| Compound | Symmetry | Method | Result |
|---|---|---|---|
| MgP4 | P21/c | DD-r2SCANH | excess of the least direct gap over the band gap by DD-r2SCANH 0.13 eV |
| ZrTi₃H₄ | #47 | DFT (PBEsol) | formation energy -0.43 eV/atom |
| Na4BaBi2 | R-3m | r2SCAN meta-GGA | volume 33.2 Å³/atom |
| KTlI2 | P4/mmm | HSE06 hybrid DFT | calculated least direct gap 3.00 eV |
| LiSb3O7 | Pc | a switching path (energies and Berry phases in r2SCAN+rVV10) | ideal switching field 5.5 MV/cm; ideal switching field over the depolarising field P/ε0 3.11 % |
| KLiO | #194 | B3LYP | formation energy -1.54 eV/atom |
| 2H-LiNbSe₂ | - | r2SCAN meta-GGA | hole mass in the heaviest direction 0.71 mₑ; holes' distance to the next band at their edge 0.92 eV; electrons' least distance to the next band, among the states near their edge 0.50 eV; holes' least distance to the next band, among the states near their edge 0.53 eV |
| Y₃ScS₂Cl₄ | #156 | r2SCAN+rVV10 | volume 23.1 Å³/atom |